r2SCAN predicts that a near-interface Ge vacancy in GeO2/Ge(001) (in Ge, 5.1 Å from interface 1, site coordinated by 4 Ge, EF at the Ge VBM, chemical potential referenced to Ge) (remark: one site in one model; not converged with the cell's size; not checked against measurements) has a ΔHf (q = 0) of 2.62 eV, a ΔHf (q = -1) of 2.57 eV, a ΔHf (q = -2) of 2.64 eV and a ΔHf (q = -3) of 3.23 eV. LAK on r2SCAN geometries gives a Zn atom (bonded to 4 O; 3.19 Å from the defect) at interstitial H (charge -1; as H on metal; nearest metals Zn at 1.7 Å, Zn at 1.7 Å, Zn at 1.9 Å, Zn at 3.1 Å and Zn at 3.2 Å) in amorphous In-Zn mixed oxide with a molar In-to-Zn ratio of 1:5 (remark: such values missed their lab check; a learned potential made the glass; usually not the lowest form at this charge) a ⁶⁷Zn quadrupole coupling constant (C_Q) of 8.9 MHz. optB86b-vdW predicts that monolayer ZrSSe on monolayer SnSe2, S-Zr-Se from the bottom, in AbC AbC stacking (anion positions in capital letters, lowest plane first, strained to remove the lattice mismatch) (remark: not checked against measurements; sensitive to the choice of valence shells) has a d_int (distance between the layers' facing atomic planes) of 3.001 Å. r2SCAN predicts that the O(i)–Ge(Al) center in sapphire (Al2O3) (most stable geometry for each charge state) (remark: not checked against measurements) has a V_rel (q = -3, EF = VBM) of 25.0 Å³, a relaxation volume in charge state -3 with the Fermi level at the conduction band minimum of 1.1 Å³, a change in formation energy per unit tensile biaxial strain in the (001) plane for charge state -3 with the Fermi level at the valence band maximum of -950 meV/%, a strain derivative of the defect formation energy for uniaxial stress along [100] (tensile strain positive), charge state -3, EF at the VBM, minimum over defect orientations of -367 meV/% and a strain coefficient of the formation energy (tension positive) for uniaxial loading along [100] with free lateral relaxation, most positive over orientations, charge -3, Fermi level at EV of -308 meV/%. r2SCAN on HSE06 geometries predicts that Os(Si) in beta-Si3N4 (charge +2, spin 1, about Cs symmetry, nucleus: Si with 4 N at 1.70 to 1.79 Å, 3.17 Å from the atom with the most spin) (remark: the ground state is unsure) has a local spin population from Voronoi analysis of 0.006 electrons. r2SCAN+rVV10//rev-vdW-DF2 gives the conversion of adsorbed Hf(NH)F4 to adsorbed Hf(HF)NF3 on the Hf/N-terminated HfN(100) surface (remark: this method puts whole depositions too far uphill) a reaction energy at infinite separation of the adsorbed species of 2.80 eV. r2SCAN gives a Ga atom (bonded to 4 O; 2.84 Å from the defect) at interstitial H (charge -1; as a hydroxyl; nearest metals Ga at 2.3 Å, Zn at 2.6 Å, In at 2.7 Å, Ga at 2.8 Å and In at 2.8 Å) in amorphous phase of In-Ga-Zn-O with 3:1:2 cation stoichiometry (remark: not checked against measurements; a learned potential made the glass; it may ionize in a larger cell; metals trap two of the electrons, and in HSE06 such forms are almost never as stable as charge +1; without the cell's charged background, about 0.2 eV higher per unit of positive charge; with the core hole its sign may differ) an initial-state contribution to the Ga 1s binding energy shift from the average over Ga atoms in the defect-free film of 0.12 eV and an initial-state Ga 1s core-level binding energy shift relative to the same atom in the defect-free structure of 0.12 eV. ωB97M-V//r2SCAN+rVV10 predicts that the ligand transfer F* + Sn(CH3)4 → CH3* + SnF(CH3)3, which hands CH3 to a top Li atom (originally bonded to 5 F) on LiF surface with (100) orientation (1.18 nm² surface cell) (remark: r2SCAN+rVV10 missed its lab check on barriers; a lower path may exist) has an energy barrier from the adsorbed state of 2.83 eV, an apparent activation barrier relative to the separated reactants of 2.47 eV, a reverse activation energy from the adsorbed products of 0.46 eV and an overall barrier height with desorption, max(Ej − Ei) for state j after state i of 2.84 eV. TASK on r2SCAN+rVV10 geometries predicts that an MFM capacitor at 0 V (ferroelectric: Pca21 Hf0.5Zr0.5O2 (111), both electrodes: Ir (111)) (6 cation planes thick, ordered alloy, fcc Ir strained to fit the film, abrupt single-domain model, polarization counted from cubic fluorite, with 1 O added for each outermost cation at its top interface, polarized toward the top interface) (remark: not checked against measurements) has an E⊥ in the film (normal to the film plane, negative if opposing P) of 7.2 MV/cm. r2SCAN on HSE06 geometries gives the N(O)–N(O) center in hexagonal La2O3 (charge -1, spin 1/2, on the O site with 6 La at a mean 2.73 Å and the O site with 4 La at a mean 2.39 Å, about Cs symmetry, nucleus: La with 6 O at 2.35 to 2.74 Å and 1 N at 2.74 Å, 2.74 Å from the atom with the most spin, mean of 2 alike) (remark: this charge is never the stable one; the isotropic part lacks core polarization) an A_iso(¹³⁹La) of 27.2 MHz and a ¹³⁹La dipolar hyperfine term A_dip (A∥ = A_iso + 2A_dip) of 14.6 MHz. r2SCAN-D4//ωB97X-D3(BJ) gives the reactant complex of the gas-phase abstraction MoCp2Cl2 + SiH3 → MoCp2Cl + SiH3Cl (in the doublet electronic state) (remark: not checked against measurements) an enthalpy relative to the separated reactants at 298 K of -9.9 kJ mol⁻¹. TASK on r2SCAN+rVV10 geometries gives γ-InSe (R3m) with Zn on 6.25% of the In sites (1.1×10²¹ cm⁻³) (bulk layered crystal, periodic array of neutral dopants, site beside 3 Se and 1 In (in its layer's lower half, along z), at the undoped r2SCAN+rVV10 lattice, site symmetry 3m, no spin-orbit coupling) (remark: not checked against measurements; another form is close in energy, and other methods may prefer it) an εv − εF for the undoped host with a jellium background at matched hole concentration of 0.481 eV.